Calculations on CsGdNb6Cl18 in R3 with r2SCAN+rVV10 yield a cesium 5p occupation number per atom of 6.0, a centroid of the occupied Cs 5p PDOS (E_VBM = 0) of -8.47 eV, a gadolinium 5d occupation number per atom of 1.6, a gadolinium 4f occupation number per atom of 7.1, a centroid of the occupied Gd 4f PDOS (E_VBM = 0) of -5.59 eV and a niobium 4d occupation number per atom of 3.8. Calculations on YAu4In in P4/mmm, no. 123 with r²SCAN yield an indium 5p occupation number per atom of 2.2 and a centroid of the occupied In 5p PDOS (EF = 0) of -4.24 eV. Calculations on Sc6AgGa5 in Cmmm with r²SCAN yield a scandium 3d occupation number per atom of 1.9, a centroid of the occupied Sc 3d PDOS (EF = 0) of -1.90 eV, a silver 4d occupation number per atom of 9.7, a centroid of the occupied Ag 4d PDOS (EF = 0) of -5.37 eV, a gallium 4s occupation number per atom of 1.2 and a centroid of the occupied Ga 4s PDOS (EF = 0) of -6.66 eV. With r²SCAN, we obtain for LaMgPtZn2 in Imm2, no. 44 a zinc 3d occupation number per atom of 10 and a centroid of the occupied Zn 3d PDOS (EF = 0) of -7.44 eV. Calculations on Ni2AuSi4 in R-3m with r²SCAN yield a nickel 3d occupation number per atom of 8.9, a centroid of the occupied Ni 3d PDOS (EF = 0) of -3.53 eV, a gold 5d occupation number per atom of 9.5, a centroid of the occupied Au 5d PDOS (EF = 0) of -5.44 eV, a silicon 3p occupation number per atom of 2.9 and a centroid of the occupied Si 3p PDOS (EF = 0) of -4.78 eV. With r2SCAN+rVV10, we obtain for Na4ThS4 in C2/m a thorium 6d occupation number per atom of 2.3, a thorium 5f occupation number per atom of 0.7, a centroid of the occupied Th 5f PDOS (E_VBM = 0) of -0.80 eV, a sulfur 3p occupation number per atom of 5.0 and a centroid of the occupied S 3p PDOS (E_VBM = 0) of -1.13 eV. Calculations on Na3PbIn3I8 in R-3m, no. 166 with r2SCAN+rVV10 yield a lead 6s occupation number per atom of 2.0, a centroid of the occupied Pb 6s PDOS (E_VBM = 0) of -7.61 eV, a lead 6p occupation number per atom of 1.6, an indium 5s occupation number per atom of 2.0, a centroid of the occupied In 5s PDOS (E_VBM = 0) of -2.88 eV and an indium 5p occupation number per atom of 1.0. With r²SCAN, we obtain for Os3Be17 in Im-3 an osmium 5d occupation number per atom of 6.9 and a centroid of the occupied Os 5d PDOS (EF = 0) of -2.96 eV. Calculations on Ba2Cu3AgSb4 in P-4m2, no. 115 with r2SCAN+rVV10 yield an antimony 5s occupation number per atom of 1.8, a centroid of the occupied Sb 5s PDOS (EF = 0) of -9.36 eV, an antimony 5p occupation number per atom of 4.1 and a centroid of the occupied Sb 5p PDOS (EF = 0) of -2.83 eV. Calculations on Ba2ScNpS6 in P21/c, no. 14 with r2SCAN+rVV10 yield a barium 5p occupation number per atom of 6.0, a centroid of the occupied Ba 5p PDOS (E_VBM = 0) of -12.11 eV, a scandium 3d occupation number per atom of 1.7, a neptunium 6d occupation number per atom of 2.7, a neptunium 5f occupation number per atom of 3.9 and a centroid of the occupied Np 5f PDOS (E_VBM = 0) of -1.09 eV. With r²SCAN, we obtain for ThRuAl in Pnma, no. 62 a thorium 6d occupation number per atom of 2.8, a centroid of the occupied Th 6d PDOS (EF = 0) of -2.52 eV, a thorium 5f occupation number per atom of 0.6, a centroid of the occupied Th 5f PDOS (EF = 0) of -1.69 eV, a ruthenium 4d occupation number per atom of 7.4 and a centroid of the occupied Ru 4d PDOS (EF = 0) of -2.20 eV. Calculations on ZrCuAuIn in F-43m, no. 216 with r²SCAN yield an indium 5s occupation number per atom of 1.2, a centroid of the occupied In 5s PDOS (EF = 0) of -7.06 eV, an indium 5p occupation number per atom of 2.7 and a centroid of the occupied In 5p PDOS (EF = 0) of -3.75 eV. Calculations on Nb6C3N in R3, no. 146 with r²SCAN yield a niobium 4d occupation number per atom of 3.9, a centroid of the occupied Nb 4d PDOS (EF = 0) of -3.10 eV, a carbon 2p occupation number per atom of 3.2, a centroid of the occupied C 2p PDOS (EF = 0) of -4.27 eV, a nitrogen 2p occupation number per atom of 4.0 and a centroid of the occupied N 2p PDOS (EF = 0) of -5.80 eV. With r²SCAN, we obtain for K2PbHgO4 in P2/m, no. 10 a potassium 3p occupation number per atom of 5.9, a centroid of the occupied K 3p PDOS (E_VBM = 0) of -12.92 eV, a lead 6s occupation number per atom of 1.0, a centroid of the occupied Pb 6s PDOS (E_VBM = 0) of -7.30 eV, a lead 6p occupation number per atom of 0.9 and a centroid of the occupied Pb 6p PDOS (E_VBM = 0) of -3.45 eV. With r²SCAN, we obtain for LaNiGeSi2 in I4mm a germanium 4s occupation number per atom of 1.3, a centroid of the occupied Ge 4s PDOS (EF = 0) of -9.00 eV, a germanium 4p occupation number per atom of 2.7, a centroid of the occupied Ge 4p PDOS (EF = 0) of -3.77 eV, a silicon 3p occupation number per atom of 2.6 and a centroid of the occupied Si 3p PDOS (EF = 0) of -3.93 eV. With r²SCAN, we obtain for MgPt3(SO4)6 in R3, no. 146 a platinum 5d occupation number per atom of 7.9, a centroid of the occupied Pt 5d PDOS (E_VBM = 0) of -3.73 eV, a sulfur 3p occupation number per atom of 1.2, a centroid of the occupied S 3p PDOS (E_VBM = 0) of -7.99 eV, an oxygen 2p occupation number per atom of 4.8 and a centroid of the occupied O 2p PDOS (E_VBM = 0) of -4.89 eV. Calculations on Cs2PbO2 in P-1 with r2SCAN+rVV10 yield a cesium 5p occupation number per atom of 5.9, a centroid of the occupied Cs 5p PDOS (E_VBM = 0) of -8.21 eV, a lead 6s occupation number per atom of 1.5, a centroid of the occupied Pb 6s PDOS (E_VBM = 0) of -6.39 eV, a lead 6p occupation number per atom of 1.4 and a centroid of the occupied Pb 6p PDOS (E_VBM = 0) of -2.04 eV. Calculations on C10H20N6NiO8S2 in P-1 with r2SCAN+rVV10 yield a nitrogen 2p occupation number per atom of 3.8, a centroid of the occupied N 2p PDOS (E_VBM = 0) of -6.82 eV, a hydrogen 1s occupation number per atom of 0.5, a centroid of the occupied H 1s PDOS (E_VBM = 0) of -7.22 eV, a sulfur 3p occupation number per atom of 4.3 and a centroid of the occupied S 3p PDOS (E_VBM = 0) of -2.95 eV. With r²SCAN, we obtain for ScCu3Al2 in P63/mmc, no. 194 a scandium 3d occupation number per atom of 2.0, a centroid of the occupied Sc 3d PDOS (EF = 0) of -2.04 eV, a copper 3d occupation number per atom of 9.7, a centroid of the occupied Cu 3d PDOS (EF = 0) of -3.79 eV, an aluminum 3p occupation number per atom of 2.6 and a centroid of the occupied Al 3p PDOS (EF = 0) of -3.60 eV. With r2SCAN+rVV10, we obtain for K3In2I5 in C2/m, no. 12 a potassium 3p occupation number per atom of 6.0, a centroid of the occupied K 3p PDOS (E_VBM = 0) of -13.63 eV, an indium 5s occupation number per atom of 2.0, a centroid of the occupied In 5s PDOS (E_VBM = 0) of -2.83 eV, an indium 5p occupation number per atom of 1.0 and an iodine 5p occupation number per atom of 5.5. Calculations on Cs2Mo3O9(TeO3) in P63, no. 173 with r²SCAN yield a tellurium 5p occupation number per atom of 1.9, a centroid of the occupied Te 5p PDOS (E_VBM = 0) of -3.45 eV, an oxygen 2p occupation number per atom of 4.8 and a centroid of the occupied O 2p PDOS (E_VBM = 0) of -2.19 eV. Calculations on Zr5Pt in Cm, no. 8 with r²SCAN yield a zirconium 4d occupation number per atom of 3.1, a centroid of the occupied Zr 4d PDOS (EF = 0) of -1.49 eV, a platinum 5d occupation number per atom of 8.8 and a centroid of the occupied Pt 5d PDOS (EF = 0) of -4.15 eV. Calculations on Ba2InSbS5 in Cmc21, no. 36 with r2SCAN+rVV10 yield a barium 5p occupation number per atom of 6.0, a centroid of the occupied Ba 5p PDOS (E_VBM = 0) of -12.44 eV, an indium 5s occupation number per atom of 1.0, a centroid of the occupied In 5s PDOS (E_VBM = 0) of -6.65 eV, an indium 5p occupation number per atom of 1.6 and an antimony 5s occupation number per atom of 1.9. With r²SCAN, we obtain for Sr3Sn4 in Cmcm a tin 5s occupation number per atom of 1.6, a centroid of the occupied Sn 5s PDOS (EF = 0) of -7.21 eV, a tin 5p occupation number per atom of 3.3 and a centroid of the occupied Sn 5p PDOS (EF = 0) of -2.15 eV. Calculations on ErPt4In in F-43m, no. 216 with r²SCAN yield an indium 5p occupation number per atom of 1.9 and a centroid of the occupied In 5p PDOS (EF = 0) of -4.30 eV. Calculations on Rh6ZnP4 in P-6m2 with r²SCAN yield a rhodium 4d occupation number per atom of 8.2, a centroid of the occupied Rh 4d PDOS (EF = 0) of -3.25 eV, a zinc 3d occupation number per atom of 10, a centroid of the occupied Zn 3d PDOS (EF = 0) of -7.62 eV, a phosphorus 3p occupation number per atom of 3.4 and a centroid of the occupied P 3p PDOS (EF = 0) of -5.51 eV. With r²SCAN, we obtain for La2RhPd in P21/m, no. 11 a lanthanum 5d occupation number per atom of 2.1, a centroid of the occupied La 5d PDOS (EF = 0) of -2.26 eV, a lanthanum 4f occupation number per atom of 0.2, a centroid of the occupied La 4f PDOS (EF = 0) of -2.10 eV, a rhodium 4d occupation number per atom of 8.4 and a centroid of the occupied Rh 4d PDOS (EF = 0) of -2.31 eV. Calculations on YCu6O8Br in Fm-3m, no. 225 with r²SCAN yield an oxygen 2p occupation number per atom of 5.0 and a centroid of the occupied O 2p PDOS (EF = 0) of -4.02 eV. With r2SCAN+rVV10, we obtain for Cs5BiH2 in Cmcm a hydrogen 1s occupation number per atom of 1.6 and a centroid of the occupied H 1s PDOS (E_VBM = 0) of -2.27 eV. With r²SCAN, we obtain for ZrMn4Ge6 in Fmm2 a zirconium 4d occupation number per atom of 2.9, a centroid of the occupied Zr 4d PDOS (EF = 0) of -2.39 eV, a manganese 3d occupation number per atom of 6.0, a centroid of the occupied Mn 3d PDOS (EF = 0) of -2.28 eV, a germanium 4s occupation number per atom of 1.5 and a centroid of the occupied Ge 4s PDOS (EF = 0) of -8.87 eV. With r²SCAN, we obtain for NbON in C2/m, no. 12 a niobium 4d occupation number per atom of 2.6, a centroid of the occupied Nb 4d PDOS (E_VBM = 0) of -3.65 eV, an oxygen 2p occupation number per atom of 4.8, a centroid of the occupied O 2p PDOS (E_VBM = 0) of -3.14 eV, a nitrogen 2p occupation number per atom of 4.1 and a centroid of the occupied N 2p PDOS (E_VBM = 0) of -2.18 eV. Calculations on Si2C3H6Cl4 in P-1, no. 2 with r2SCAN+rVV10 yield a silicon 3p occupation number per atom of 1.9, a carbon 2p occupation number per atom of 3.6, a centroid of the occupied C 2p PDOS (E_VBM = 0) of -3.62 eV, a hydrogen 1s occupation number per atom of 0.7, a centroid of the occupied H 1s PDOS (E_VBM = 0) of -5.24 eV and a chlorine 3p occupation number per atom of 5.4.